According to DFT (r2SCAN), Pb5Sn2Se2Te5 [R3m] has a computed smallest direct gap of 0.653 eV.
At the MACE-MPA-0 (machine-learned potential) level, URuIn5 [P4/mmm, no. 123] (remark: not the ground state) shows a lowest optical phonon at the zone centre (negative if imaginary) of 74.16 cm⁻¹.
At the MACE-MPA-0 (machine-learned potential) level, CoPt3Ni2Ti3 [Imm2, no. 44] (remark: without LO-TO splitting) shows a top optical phonon of 237 cm-1.
According to SCAN+rVV10, C9H10As2 [P21, no. 4] (remark: doubtful) has a mean electron mass of 3.10 m_e.
At the hybrid DFT (HSE06) level, VCo4Si5 [P3m1, no. 156] shows a computed band gap of 0.00 eV.
According to SevenNet-l3i5 (machine-learned potential), Cs2YScO4 [P-3m1, no. 164] has an elastic constant C44 of 24.25 GPa, a Poisson's ratio (Hill average) of 0.290, a longitudinal speed of sound in a polycrystal of 5.062 km/s, a transverse speed of sound in a polycrystal of 2.753 km/s and an elastic Debye temperature of 350.9 K.
According to DFT (LDA), V2TiSi2C5 [P3m1, no. 156] (-0.5% isotropic strain within the (0001) plane) (remark: doubtful: the average over energy may be far from the value at the Fermi level itself, and can even change the other way) has a density of states within about 0.2 eV of the Fermi level of 0.466 states/eV per atom.
According to vdW-DF-cx, Ir2Ga5 [C2/c, no. 15] has a density of states within about 0.4 eV of the Fermi level of 0.186 states/eV per atom.
According to DFT (PBEsol), NbCo2B4 [Immm, no. 71] (in the CrCo2B4 lattice) has an elastic Debye temperature of 972.3 K.
According to DFT (PBEsol), V5Zn2Al [I4/mmm] (remark: without LO-TO splitting) has a top optical phonon of 430 cm-1.
At the PET-MAD-S 1.6 (machine-learned potential) level, MgTaPd2 [Cmmm, no. 65] shows a bulk modulus of 133 GPa.
According to vdW-DF-C09, Cs3FeSe4 [I4/mmm, no. 139] (remark: not the ground state; doubtful: it includes the strain energy of another functional's geometry) has an energy of formation of -0.76 eV/atom.
At the DFT (r2SCAN) level, C16H10ZnN4O2 [P-1, no. 2] (at p = 6 GPa) (remark: doubtful) shows a mean electron mass of 4.73 m_e.
According to SevenNet-l3i5+D3(BJ) (machine-learned potential), Ca6SO2I6 [P-31m] has a bulk modulus of 26 GPa.
According to GW (G₀W₀@r2SCAN), K2CaBr4 [I4/mmm, no. 139] has a computed band gap of 6.53 eV.
According to DD-r2SCANH, thiourea (CH4N2S) [Pnma, no. 62] has a computed smallest direct gap of 6.303 eV.
At the rSCAN level, Mg2Cd3AuCu2 [C222] shows a computed band gap of 0.00 eV.
According to DFT (PBEsol), Fe2Co [I4/mmm, no. 139] has a bulk modulus of 218 GPa.
According to TASK, CH7Ga3O [P-1, no. 2] (remark: doubtful) has a hole mass (harmonic mean over directions) of 1.188 m_e.
According to r2SCAN+rVV10, Ti2Se3 [P21/m, no. 11] (remark: doubtful: the average over energy may be far from the value at the Fermi level itself, and can even change the other way) has a density of states within about 0.2 eV of the Fermi level of 0.424 states/eV per atom.
According to PET-OMat-S (machine-learned potential), D024 TiPt3 [P63/mmc, no. 194] (strained +3.38% in shear between [0001] and [11-20]) has an energy relative to the unstrained cell of 4.669 meV/atom and a shear stress of 2.892 GPa.
At the SevenNet-0 (machine-learned potential) level, K2TiFCl4 [P4/mmm, no. 123] (remark: without LO-TO splitting) shows a top optical phonon of 428 cm-1.
According to PBEsol+DMFT, Mn3Cu2Ag3 [Immm, no. 71] (in the Mn3Cu2Zn3 lattice) has a largest lasting moment of a d shell in the paramagnet of 3.711 μB and a largest instantaneous moment of a d shell of 3.814 μB.
According to DFT (r2SCAN), Ta3Cu5 [P4/mmm, no. 123] (+0.8% isotropic strain within the (001) plane) has a strain normal to the (001) plane of -1.153 %.